Formula  Space group  Case  Theory  Remark  Result
elementary step HCOOH* → COOH* + H* on the Ru(101̄5) surface precovered by 1.2 chd nm⁻²  -  1.69 nm² cell, chd: 1,3-cyclohexadiene  rev-vdW-DF2  this method missed its lab check on clean surfaces' barriers; the saddle is mainly another motion than the bond's breaking  activation barrier from the adsorbed reactant 0.16 eV; reverse activation barrier from the separately adsorbed products 0.81 eV
H-passivated InN(0001̄), except at the reaction site  -  reaction C2H5* + H* → C2H6(g) (recombinative desorption) at two neighbouring top atoms (N-C2H5 and N-H), H on three top atoms in four, 1.30 nm² cell  HSE06-D3(BJ)//r²SCAN+rVV10  r2SCAN+rVV10 missed its lab check on barriers; a spin crossing wasn't calculated  overall barrier (largest rise from any state to a later one, desorption included) 4.09 eV
h-BN  P63/mmc  B on N's site next to C on N's site, at the measured lattice, charge 0, spin 1/2, about C1 symmetry, nucleus: B with 2 N at 1.43 to 1.45 Å and 1 C at 1.54 Å, 2.56 Å from the atom with the most spin  HSE06  -  quadrupole coupling eQVzz/h of ¹¹B 3.96 MHz; field-gradient asymmetry η 0.05; net spin on the atom (in its Voronoi cell) 0.024 electrons; net s spin on the atom (in its PAW sphere) 0.003 electrons; net p spin on the atom (in its PAW sphere) 0.012 electrons
amorphous phase of InGaZnO₄ (3 K/ps quench)  -  Zn atom (bonded to 4 O; 3.51 Å from the defect) at an O vacancy with one H 3.6 Å away (charge -1; as H on metal; the missing O was bonded to 2 In and 1 Zn; the metals nearest to the vacant site are Zn at 1.4 Å, Ga at 1.5 Å, In at 2.4 Å, Zn at 2.9 Å and Zn at 3.5 Å)  HSE06 on r²SCAN geometries  such values missed their lab check; a learned potential made the glass; metals trap two of the electrons, and in HSE06 such forms are almost never as stable as charge +1  quadrupole coupling C_Q of ⁶⁷Zn 33.4 MHz